Simulation summary

Formula, Symmetry, Functional, Mean density of states in a window of roughly ±0.4 eV centred on EF [states/eV per atom]
Rh3Pt5, "I4/mmm, no. 139", PBEsol, 1.569
MgPd9Zn2, "P4/mmm, no. 123", HSE06, 0.639